{"formula": "MgKSbBr4Cl2", "sg": "C2, No. 5", "xc": "OFR2", "ΔH_mix relative to KMgSbCl6 (P312) and KMgSbBr6 (P312) [meV/atom]": -0.524}